Computed values

- barium lanthanum tantalum oxide (Ba₃LaTa₂O₉) [P-3m1]: HSE12s electronic DOS in a window of about ±0.4 eV centered on the Fermi energy 0.192 states/eV per atom
- RhCo₃ intermetallic [P6₃/mmc], (0001) surface, 8.1 Å thick film: HSE03 (remark: doubtful: it includes the strain energy of another functional's geometry) surface energy γ 1.10 J/m^2
- Ag₂Cu₃ intermetallic, slab model of the (101) surface, thickness: approx. 8 Å: DFT-PBEsol electronic DOS in a window of about ±0.2 eV centered on the Fermi energy 0.349 states/eV per atom
- Y4AgZn [P4/mmm], neutral Y vacancy (next to 4 Zn), 24-atom cell, from the pure elements: DFT-PBEsol energy of formation 1.88 eV
- FeCo3Pd2 [P-3m1]: MACE-MPA-0 (machine-learned potential) lowest ω_opt(Γ) (< 0 if imaginary) 56.66 1/cm
- NbTiCN(100) surface [C2/m], 8.7 Å thick film: vdW-DF3-opt1 electronic DOS in a window of about ±0.2 eV centered on the Fermi energy 0.435 states/eV per atom
- alpha-PbO₂(010) surface [Pbcn], 14.8 Å thick film: HSE12s electron affinity χ 7.54 eV
- scandium nitride (Sc₂N) [I4₁/amd]: PET-OMAD-S (machine-learned potential) (remark: without LO-TO splitting) highest-frequency Γ mode without LO–TO splitting 468 1/cm
- Al₂Ga₃NP₄ [Cm]: DFT-r2SCAN E_f -0.56 eV per atom
- TiTaCr₄ intermetallic [F-43m], zirconium at the titanium position, on 1 of 4 sublattice sites: DFT-r2SCAN lattice parameter along the a axis 6.893 angstrom, ⟨d⟩ from the doped site to its 16 NNs 2.915 angstrom, ΔV/V (per-atom volumes) 1.597 %
- NiSi2, (311) film, about 15 Å thick: BEEF-vdW work function 5.12 eV
- NbCrCN [R3m], tin at the niobium position, on 1 of 7 sublattice sites: DFT-r2SCAN electronic DOS in a window of about ±0.4 eV centered on the Fermi energy 0.197 states/eV per atom, DOS spin polarization near E_F -48.13 %, total magnetization of the cell 15 μ_B, largest local spin magnetic moment μ_spin 2.391 μ_B
- Mg₂Pd intermetallic [I4/mcm]: DFT (LDA) (remark: doubtful) electronic DOS in a window of about ±0.2 eV centered on the Fermi energy 0.262 states/eV per atom
- rhodochrosite (MnCO₃) [R-3c], neutral manganese vacancy, calculated in a cell of 40 atoms: LDA+U total magnetization of the cell 3 μ_B, largest local spin magnetic moment μ_spin 4.516 μ_B
- HfZr3Sb2P2 [P3m1], (11-20) surface, 3.8 Å film: AM05 work function 4.37 eV
- Sb₄SeS₂Te₃ [Cm]: PET-OMat-S (machine-learned potential) (remark: doubtful: it includes the strain energy of another functional's geometry) energy relative to the composition-weighted average of Sb₄Se₃Te₃ and Sb₄S₃Te₃ in their R3m forms 1.095 meV atom⁻¹